Calculated properties

Sr3Sn2GeF18 [R32] by PBEsol → alloy formation enthalpy from the P312 parent compounds SrSnF6 and SrGeF6 1.843 meV atom⁻¹